Calculated properties

| crystal | symmetry | case | theory | remark | interstitial S–vacancy binding energy without zero-point correction (positive = attractive) [eV] | E_b(S–vacancy) for interstitial S (positive = bound, incl. r²SCAN ZPE) [eV] |
|---|---|---|---|---|---|---|
| tetragonal ruthenium dioxide | #136 | S trapped at a vacancy of Ru, S in 3-fold O coordination | PBEsol on rescaled r²SCAN geometries | not checked against measurements; run without spin, though r2SCAN would give the crystal moments | 4.55 | 4.58 |
| IrO2 | P42/mnm | S trapped at a vacancy of Ir, S next to 3 O | r²SCAN+rVV10 on rescaled r²SCAN geometries | not checked against measurements | 5.31 | 5.34 |
| cubic tungsten | #223 | S trapped at a vacancy, energetically preferred W site, 8 W in the coordination shell of S | RPBE on rescaled r²SCAN geometries | not checked against measurements | 5.27 | 5.31 |